Simulation summary

Calculations on C2H2* dissociation to 2 CH* on Rh(111) pre-covered with 15.9 Zn atoms/nm² (1.01 nm² cell) with RPBE//rev-vdW-DF2 (remark: not checked against measurements) yield a ΔrE for separately adsorbed species of 2.06 eV.

Calculations on Cu(111): AlH2(N(CH3)3)* -> AlH(N(CH3)3)* + H* with rev-vdW-DF2 (remark: this method puts whole depositions too far uphill) yield a ΔrE for separately adsorbed species of -0.01 eV.